Simulation summary

| formula | space group | case | method | remark | isotropic hyperfine constant a of ⁵⁵Mn [MHz] | A_aniso(⁵⁵Mn) (A∥ = A_iso + 2A_aniso) [MHz] |
|---|---|---|---|---|---|---|
| HfSiO4 (hafnium orthosilicate) | I4_1/amd, tetragonal | Mn substitutional on Hf (MnHf), charge 0, spin 3/2, about C2v symmetry, nucleus: Mn with 6 O at 1.91 to 2.11 Å, part of the defect and with the most spin | r2SCAN on HSE06 geometries | transition-metal guests' couplings missed their lab check; the orbital term is left out, and may be large | -125 | 5.23 |